We ran r²SCAN on Sr4Ag [I4/m, tetragonal] and found that its electronic DOS in a window of about ±0.2 eV centered on the Fermi energy is 1.166 states/eV per atom.